Computed values

Task: estimate the DFT (PBEsol) result for Sr4Sn2SbP3 (Cm).
Answer: mean atomic volume 28.4 Å3/atom

Task: estimate the DFT (PBEsol) result for ThPbI6 (P-31c).
Answer: mean atomic volume 43.7 Å3/atom

Q: What does BEEF-vdW give for CsTl3Cd2Ti2O8 (P-4)?
A: The mean atomic volume is 20.0 Å3/atom.

Task: estimate the DFT (r2SCAN) result for Ba3La4O9 (R3).
Answer: mean atomic volume 19.7 Å3/atom